Calculated properties

According to r2SCAN+U, Ni<sub>2</sub>K<sub>2</sub>TeO<sub>6</sub> (C2/m) has a ⟨q<sub>Bader</sub>⟩(K) of 0.86 e, a ⟨q<sub>Bader</sub>⟩(Ni) of 1.30 e, a ⟨q<sub>Bader</sub>⟩(Te) of 3.33 e and a ⟨q<sub>Bader</sub>⟩(O) of -1.27 e.
According to DFT (r2SCAN), ScNbCo2 (P4/mmm) has a ⟨q<sub>Bader</sub>⟩(Sc) of 1.46 e, a ⟨q<sub>Bader</sub>⟩(Nb) of 0.88 e and a ⟨q<sub>Bader</sub>⟩(Co) of -1.17 e.
According to DFT (r2SCAN), Al<sub>6</sub>TiSc (P-6m2) has a ⟨q<sub>Bader</sub>⟩(Sc) of 1.24 e, a ⟨q<sub>Bader</sub>⟩(Ti) of 0.92 e and a ⟨q<sub>Bader</sub>⟩(Al) of -0.36 e.
At the DFT (r2SCAN) level, In<sub>2</sub>AgY (P4/mmm) shows a ⟨q<sub>Bader</sub>⟩(Y) of 1.54 e, a ⟨q<sub>Bader</sub>⟩(Ag) of -0.67 e and a ⟨q<sub>Bader</sub>⟩(In) of -0.43 e.
According to r2SCAN+rVV10, RhAgCs<sub>2</sub>Br<sub>6</sub> (Fm-3m) has a ⟨q<sub>Bader</sub>⟩(Cs) of 0.85 e, a ⟨q<sub>Bader</sub>⟩(Ag) of 0.62 e, a ⟨q<sub>Bader</sub>⟩(Rh) of 0.72 e and a ⟨q<sub>Bader</sub>⟩(Br) of -0.50 e.
At the DFT (r2SCAN) level, AgI<sub>2</sub>O<sub>6</sub> (P2<sub>1</sub>) shows a ⟨q<sub>Bader</sub>⟩(Ag) of 1.13 e, a ⟨q<sub>Bader</sub>⟩(I) of 2.69 e and a ⟨q<sub>Bader</sub>⟩(O) of -1.09 e.
According to r2SCAN+rVV10, silver antimony selenide (AgSbSe<sub>2</sub>) (C2/c) has a ⟨q<sub>Bader</sub>⟩(Ag) of 0.36 e, a ⟨q<sub>Bader</sub>⟩(Sb) of 0.96 e and a ⟨q<sub>Bader</sub>⟩(Se) of -0.66 e.
According to r2SCAN+rVV10, La<sub>5</sub>AsS<sub>4</sub> (I4/mmm) has a ⟨q<sub>Bader</sub>⟩(La) of 1.60 e, a ⟨q<sub>Bader</sub>⟩(As) of -1.74 e and a ⟨q<sub>Bader</sub>⟩(S) of -1.56 e.
According to DFT (r2SCAN), AgNi<sub>3</sub>La<sub>2</sub>Si<sub>4</sub> (P-4m2) has a ⟨q<sub>Bader</sub>⟩(La) of 1.52 e, a ⟨q<sub>Bader</sub>⟩(Ni) of -0.61 e, a ⟨q<sub>Bader</sub>⟩(Ag) of -0.53 e and a ⟨q<sub>Bader</sub>⟩(Si) of -0.17 e.
According to r2SCAN+rVV10, La<sub>3</sub>SbTe<sub>2</sub> (Immm) has a ⟨q<sub>Bader</sub>⟩(La) of 1.53 e, a ⟨q<sub>Bader</sub>⟩(Sb) of -1.74 e and a ⟨q<sub>Bader</sub>⟩(Te) of -1.43 e.
According to DFT (r2SCAN), Al<sub>2</sub>Ga<sub>4</sub>Zn<sub>3</sub> (P3m1) has a ⟨q<sub>Bader</sub>⟩(Zn) of -0.08 e, a ⟨q<sub>Bader</sub>⟩(Ga) of -0.08 e and a ⟨q<sub>Bader</sub>⟩(Al) of 0.27 e.
According to r2SCAN+U, NiLaB<sub>3</sub>O<sub>7</sub> (Cmme) has a ⟨q<sub>Bader</sub>⟩(La) of 2.27 e, a ⟨q<sub>Bader</sub>⟩(Ni) of 1.33 e, a ⟨q<sub>Bader</sub>⟩(B) of 2.43 e and a ⟨q<sub>Bader</sub>⟩(O) of -1.55 e.
According to DFT (r2SCAN), Ni<sub>2</sub>Mg<sub>5</sub>La (Immm) has a ⟨q<sub>Bader</sub>⟩(La) of 1.32 e, a ⟨q<sub>Bader</sub>⟩(Mg) of 1.14 e and a ⟨q<sub>Bader</sub>⟩(Ni) of -3.50 e.
According to DFT (r2SCAN), Mg<sub>7</sub>La<sub>2</sub> (R-3m) has a ⟨q<sub>Bader</sub>⟩(La) of 0.96 e and a ⟨q<sub>Bader</sub>⟩(Mg) of -0.20 e.
At the DFT (r2SCAN) level, GaZn<sub>3</sub>Ni<sub>4</sub> (Pmma) shows a ⟨q<sub>Bader</sub>⟩(Ni) of -0.26 e, a ⟨q<sub>Bader</sub>⟩(Zn) of 0.24 e and a ⟨q<sub>Bader</sub>⟩(Ga) of 0.30 e.
At the DFT (r2SCAN) level, AgMnIn4S8 (R3m) shows a ⟨q<sub>Bader</sub>⟩(Ag) of 0.47 e, a ⟨q<sub>Bader</sub>⟩(Mn) of 1.35 e, a ⟨q<sub>Bader</sub>⟩(In) of 1.44 e and a ⟨q<sub>Bader</sub>⟩(S) of -0.95 e.